Simulation summary

r2SCAN+rVV10 run on Pt2 cluster adsorbed on clean ZrN(100), lowest flat-lying form finished: shortest Pt-Pt distance within the cluster = 2.58 Å, shortest distance to a surface Zr atom = 2.70 Å, net Bader charge on the cluster = -1.65 e, net Hirshfeld spin moment on the cluster = 0.8 μB, adhesion energy against the free cluster frozen in this shape (positive if bound) = 7.75 eV
r2SCAN+rVV10 run on platinum cluster containing 2 atoms, supported on iridium(111), lowest flat-lying form finished: shortest Pt-Pt distance within the cluster = 2.66 Å, shortest distance to a surface Ir atom = 2.54 Å, net Bader charge on the cluster = -0.29 e, net Hirshfeld spin moment on the cluster = 0.0 μB, adhesion energy against the free cluster frozen in this shape (positive if bound) = 7.83 eV
r2SCAN+rVV10 run on a 5-atom Pt cluster on TiN(111), with a full layer of O in the places of the next N, lowest heaped or upright form (remark: an idealized termination) finished: shortest Pt-Pt distance within the cluster = 2.46 Å, shortest distance to a surface O atom = 2.00 Å, net Bader charge on the cluster = 0.39 e, net Hirshfeld spin moment on the cluster = 0.0 μB, adhesion energy against the free cluster frozen in this shape (positive if bound) = 3.68 eV
r2SCAN+rVV10 run on a 4-atom Pt cluster on bare TaC(100), lowest flat-lying form finished: shortest Pt-Pt distance within the cluster = 2.63 Å, shortest distance to a surface C atom = 1.98 Å, net Bader charge on the cluster = -1.82 e, net Hirshfeld spin moment on the cluster = 0.0 μB, adhesion energy against the free cluster frozen in this shape (positive if bound) = 15.23 eV
GGA-PBEsol run on a 2-atom Pt cluster on bare tetragonal W2N(001), of the β-Mo2N type, lowest flat-lying form (remark: the surface is metastable, as it has a lower form) finished: shortest Pt-Pt distance within the cluster = 2.88 Å, shortest distance to a surface N atom = 2.01 Å, net Bader charge on the cluster = -1.21 e, net Hirshfeld spin moment on the cluster = 0.0 μB, adhesion energy against the free cluster frozen in this shape (positive if bound) = 9.79 eV
r2SCAN+rVV10 run on a 5-atom Pt cluster on bare MgO(100), lowest heaped or upright form finished: shortest Pt-Pt distance within the cluster = 2.48 Å, shortest distance to a surface O atom = 2.06 Å, net Bader charge on the cluster = -0.79 e, net Hirshfeld spin moment on the cluster = 0.1 μB, adhesion energy against the free cluster frozen in this shape (positive if bound) = 5.54 eV
r2SCAN+rVV10 run on Pt_2 cluster supported on a WSe2 monolayer, lowest flat-lying form (remark: the flat form isn't level) finished: shortest Pt-Pt distance within the cluster = 2.64 Å, shortest distance to a surface Se atom = 2.29 Å, net Bader charge on the cluster = -0.35 e, net Hirshfeld spin moment on the cluster = 0.0 μB, adhesion energy against the free cluster frozen in this shape (positive if bound) = 2.89 eV
r2SCAN+rVV10 run on platinum cluster containing 3 atoms, supported on tungsten(110), lowest flat-lying form finished: shortest Pt-Pt distance within the cluster = 2.76 Å, shortest distance to a surface W atom = 2.51 Å, net Bader charge on the cluster = -2.26 e, net Hirshfeld spin moment on the cluster = 0.0 μB, adhesion energy against the free cluster frozen in this shape (positive if bound) = 16.25 eV
r2SCAN+rVV10 run on platinum cluster containing 6 atoms, supported on aluminum(111), lowest heaped or upright form finished: shortest Pt-Pt distance within the cluster = 2.64 Å, shortest distance to a surface Al atom = 2.34 Å, net Hirshfeld spin moment on the cluster = 0.0 μB, adhesion energy against the free cluster frozen in this shape (positive if bound) = 20.93 eV
r2SCAN+rVV10 run on platinum cluster containing 5 atoms, supported on molybdenum(110), lowest flat-lying form finished: shortest Pt-Pt distance within the cluster = 2.70 Å, shortest distance to a surface Mo atom = 2.51 Å, net Bader charge on the cluster = -3.56 e, net Hirshfeld spin moment on the cluster = 0.0 μB, adhesion energy against the free cluster frozen in this shape (positive if bound) = 25.34 eV
r2SCAN+rVV10 run on Pt2 cluster adsorbed on clean GaN(10-10), lowest flat-lying form finished: shortest Pt-Pt distance within the cluster = 2.51 Å, shortest distance to a surface N atom = 2.08 Å, net Bader charge on the cluster = -0.21 e, net Hirshfeld spin moment on the cluster = 1.6 μB, adhesion energy against the free cluster frozen in this shape (positive if bound) = 5.50 eV
r2SCAN+rVV10 run on 4-atom Pt cluster on the bare m-HfO2(-111) surface, lowest heaped or upright form finished: shortest Pt-Pt distance within the cluster = 2.48 Å, shortest distance to a surface O atom = 2.07 Å, net Bader charge on the cluster = -0.27 e, net Hirshfeld spin moment on the cluster = 0.0 μB, adhesion energy against the free cluster frozen in this shape (positive if bound) = 6.93 eV
r2SCAN+rVV10 run on platinum cluster containing 3 atoms, supported on ruthenium(0001), lowest flat-lying form finished: shortest Pt-Pt distance within the cluster = 2.60 Å, shortest distance to a surface Ru atom = 2.51 Å, net Bader charge on the cluster = -0.97 e, net Hirshfeld spin moment on the cluster = 0.0 μB, adhesion energy against the free cluster frozen in this shape (positive if bound) = 12.01 eV
r2SCAN+rVV10 run on platinum cluster containing 2 atoms, supported on silver(111), lowest heaped or upright form finished: shortest Pt-Pt distance within the cluster = 2.35 Å, shortest distance to a surface Ag atom = 2.56 Å, net Bader charge on the cluster = -0.47 e, net Hirshfeld spin moment on the cluster = 1.1 μB, adhesion energy against the free cluster frozen in this shape (positive if bound) = 2.94 eV
r2SCAN+rVV10 run on Pt_4 cluster adsorbed on a freestanding MoS2 monolayer with a top-side S vacancy concentration of 1/16, lowest flat-lying form (remark: the flat form isn't level) finished: shortest Pt-Pt distance within the cluster = 2.55 Å, shortest distance to a surface S atom = 2.27 Å, net Bader charge on the cluster = -0.28 e, net Hirshfeld spin moment on the cluster = 1.6 μB, adhesion energy against the free cluster frozen in this shape (positive if bound) = 7.01 eV
r2SCAN+rVV10 run on Pt_2 cluster on the bare WC(0001) surface with W as the outermost layer, lowest heaped or upright form finished: shortest Pt-Pt distance within the cluster = 2.40 Å, shortest distance to a surface W atom = 2.55 Å, net Bader charge on the cluster = -0.93 e, net Hirshfeld spin moment on the cluster = 1.0 μB, adhesion energy against the free cluster frozen in this shape (positive if bound) = 5.67 eV